First-principles data

r2SCAN meta-GGA gives a W substitutional on Si (W_Si) in zinc-blende GeSi (ordered structure, charge state -1, 1 unpaired electron) a W displacement from the ideal lattice site of 0.00 Å.